Simulation summary

r2SCAN+rVV10//rev-vdW-DF2 gives the surface reaction MoO(C2H5)F3* + H* ⟶ MoOF3* + C2H6* on the Mo(110) slab (remark: the same calculation in rev-vdW-DF2 missed its lab check) an activation barrier from reactants adsorbed at infinite separation of 1.19 eV.
rev-vdW-DF2 predicts that the reaction CH2CO* + O* → CHCO* + OH* on Ru(10-15) (remark: this method missed its lab check; a lower path, on which other bonds change too, may exist) has an activation barrier from reactants adsorbed at infinite separation of 1.71 eV.